Simulation summary

a fit to the RPA's screening (on r2SCAN's bands) predicts that CsAsSe3 (No. 4) has an inverse range of the screening of 1.14 Å⁻¹.
HSE06 gives PrYO3 (No. 62) (remark: 4f levels left out) a calculated band gap of 6.27 eV.
r2SCAN+rVV10 gives CsMnP (No. 129) a density of 4.60 g/cm³, an energy above competing phases of -117 meV/atom and a cohesive energy of 3.28 eV/atom.
r2SCAN gives ScIn3S6 (R-3) an electronic permittivity by r2SCAN of 7.71.
r2SCAN predicts that a (11-22)-oriented surface of Zr5Pt3 (No. 193) has a work function of 3.73 eV.
r2SCAN gives the (11-22) surface of Zr2Co3Ga (P63/mmc) a surface energy of 2.13 J/m2.
HSE06 gives La7Ga16RuO36 (No. 1) a calculated least direct gap of 2.63 eV.
an estimate of Ce³⁺'s light (r2SCAN+U ΔSCF and a learned potential's force constants, scaled to measurement) predicts that Ca2AlO3Cl (No. 129) has an estimated energy of Ce³⁺'s 5d-4f emission of 3.08 eV.